First-principles data

## loss of F⁺ from gas-phase GaF(NH2)⁺ leaving neutral Ga(NH2)
ωB97M-V//ωB97X-D3(BJ) results
remark: not checked against measurements
dissociation energy at 0 K: 13.01 eV

## gaseous W(OH)4, name: tetrahydroxotungsten
binary-encounter-Bethe (BEB) theory on Hartree-Fock orbitals with an ωB97M-V threshold results
remark: not checked against measurements; Hartree-Fock's electronic state may differ from DFT's
total electron-impact ionization cross section at 50 eV: 10.7 Å²
total electron-impact ionization cross section at 70 eV: 11.7 Å²
total electron-impact ionization cross section at 100 eV: 11.9 Å²
total electron-impact ionization cross section at 200 eV: 10.1 Å²
total electron-impact ionization cross section at 500 eV: 6.27 Å²
total electron-impact ionization cross section at 1000 eV: 3.89 Å²